First-principles data

loss of one H atom from adsorbed C2H5 to the surface, forming CH3CH* and H*, on Al-terminated NiAl(100) by optB88-vdW//rev-vdW-DF2 (remark: not checked against measurements) => reaction energy (each species adsorbed separately) -0.20 eV
amorphous InGaZnO_x (In/Ga/Zn molar ratio 1/2/1), Ga atom (bonded to 5 O; 3.65 Å from the defect) at an O vacancy (charge +2; the missing O was bonded to 2 Ga and 1 Zn; nearest metals Zn at 2.1 Å, Ga at 2.3 Å, Ga at 2.9 Å, Ga at 3.0 Å and Zn at 3.7 Å) by LAK on r2SCAN geometries (remark: such values missed their lab check; a learned potential made the glass) => quadrupole coupling C_Q of ⁷¹Ga 13.0 MHz
monoclinic ZrO2 (P21/c), Mn on Zr's site, charge -2, spin 5/2, about C1 symmetry, nucleus: O with 3 Zr at 2.11 to 2.20 Å and 1 Mn at 2.23 Å, 2.23 Å from the atom with the most spin, mean of 2 alike by DFT-HSE06 => net p spin on the atom (in its PAW sphere) 0.013 electrons
second intermediate state on the reaction path for W–O bond rupture by H3PO4 in water-solvated WO2(OH)-OWO2OH (cluster model for WO3), 4 further explicit waters, etchant at 1 mol/L, a path on which the metal first binds the new group; at this point: with the bond whole and a new group other than water on the metal by B3LYP-D4/C-PCM => W-O distance (bond to the leaving group) 1.865 Å
bare GaAs(110), etch step *GaBr + Br2(g) → *GaBr-Br + Br (on 1 As), where Br is shared with Ga (Br2 splitting its Br-Br bond; once the site has reacted with 1 Br2), 1.35 nm² cell by RPBE//r2SCAN+rVV10 (remark: not checked against measurements; a barrierless path may exist; a higher saddle may lie on the way; a lower path may exist; the molecule first splits at other atoms; the saddle covers only a later part of the step) => activation barrier (from the start of the path) 0.72 eV, transition-state energy (relative to the separated reactants) -0.57 eV
diffusion of O along the Cu(111)–TaN(0001) coincidence boundary, with N-terminated WC-type TaN, 4:3 lattice match, 30° rotation, strains of -0.6% and -0.6% in TaN by DFT-r2SCAN (remark: this method missed its lab check; an idealized interface) => migration barrier of the interstitial O (along [-101]) 0.64 eV, migration barrier of the interstitial O (along [1-21]) 0.64 eV
β-Si3N4 (P6_3/m), phosphorus on the silicon site (PSi), q = -1, off-site relaxation to a geometry resembling P_i + neighboring vacancy by r2SCAN + T-matrix (remark: not checked against measurements; the defect's scattering is probably a little low; a charged defect's resonance can depend on the cell's size; this method makes the pure crystal's conductivity far too high) => lowest resonant phonon-scattering frequency (sharp or broad, from the scattering phase shifts) 5.4 THz
the aqueous cleavage of the Ti-O bond of TiF3-OTi(OH)3 (a cluster model of TiO2) by OH⁻, 3 further explicit waters, etchant at 1 mol/L, hydrolysis by r2SCAN-D4/SMD//B3LYP-D4 (remark: this method missed its lab check; includes the metal's uptake of water; the metal may hold too few waters; forms with a further bridge, which can be much lower, were left out) => Gibbs energy of the reactant complex relative to the separated reactants (25 °C) -89.3 kJ/mol, Gibbs energy of the product complex relative to the separated reactants (25 °C) -69.1 kJ/mol
Zr (P6_3/mmc), Sc in solid solution by optB86b-vdW on r2SCAN geometries (remark: the same calculation in r2SCAN missed its lab check on differences between solutes) => equilibrium activation energy of diffusion by vacancies, from its most stable site 2.80 eV
a bilayer of MoSiGeN4 (N-Ge-N-Mo-N-Si-N from the bottom) on MoSiGeN4 (N-Si-N-Mo-N-Ge-N from the bottom) in AbBcBbA AbBcBbA stacking, sites lettered from the bottom, anions in capitals by DFT (LDA) (remark: not checked against measurements) => energy relative to AbBcBbA BcCaCcB stacking 46.39 meV per unit cell, interlayer spacing between the facing atomic planes 3.538 Å
amorphous In-Ga oxide (In:Ga = 1:2), In atom (bonded to 5 O; 3.99 Å from the defect) at an O vacancy (charge +2; the missing O was bonded to 2 Ga; nearest metals Ga at 1.9 Å, Ga at 2.7 Å, Ga at 2.8 Å, In at 2.8 Å and Ga at 3.1 Å) by HSE06 on r2SCAN geometries (remark: such values missed their lab check, which had only other elements; a learned potential made the glass) => quadrupole coupling C_Q of ¹¹⁵In -248 MHz
slab model of the orthorhombic Pca21 HfO2 (011) surface (free-standing, 8 cation layers), polarization along c, +P face with 1 extra O²⁻ and −P face short of 1 O²⁻, per 37 Å² surface cell by r2SCAN+rVV10 (remark: not checked against measurements; includes the effect of the field from its faces' net charge; the bare film is only metastable; it may have no barrier to the lower form; only metastable) => energy change from the bare film (per pair of charges put on the faces, negative if favorable) 0.005 eV
amorphous In-Ga-Zn oxide (In:Ga:Zn = 3:2:1), Zn atom (with a share of the trapped electrons; neighbours O at 1.94, 2.04 and 2.21 Å; nearest metal Ga at 2.51 Å; 1.56 Å from the defect) at an O vacancy (charge 0; the missing O was bonded to 1 Ga and 3 Zn; nearest metals Zn at 1.6 Å, Ga at 1.7 Å, Zn at 2.3 Å, Zn at 2.5 Å and In at 3.2 Å) by r2SCAN ΔSCF (remark: not checked against measurements; a learned potential made the glass) => core-level Zn 2p binding-energy shift (relative to its element's mean in the defect-free film) -0.16 eV
Ti (P6_3/mmc), sodium diffusion by exchange with a vacancy, occupying the Ti lattice site, associated with a missing Ti atom by DFT-r2SCAN (remark: not checked against measurements; a structure wasn't relaxed in its final electronic state) => migration barrier (in all three dimensions) 0.69 eV, top of the highest hop in which the guest moves (above the lowest guest-vacancy pair) 0.16 eV, solute-vacancy binding energy (positive if they attract) 0.40 eV
Ru atom inserted into amorphous Ge2As3Se5, lowest-energy site per supercell, averaged over supercells by PBEsol on r2SCAN geometries (remark: not checked against measurements; a learned potential made the glass; the guest binds to a flaw of the glass in some cells; inside a band) => transition level above valence band (+2/+1) -0.01 eV
otherwise hydrogen-terminated Ge(110) surface, reaction I* + H* → HI(g) (recombinative desorption) at two bonded surface atoms (Ge-I and Ge-H), cell cross-section 1.36 nm² parallel to the surface by RPBE//r2SCAN+rVV10 (remark: not checked against measurements) => reaction energy (to the separated products) 1.49 eV, reaction energy (to the adsorbed products, before desorption) 1.64 eV, desorption energy of the gaseous product -0.15 eV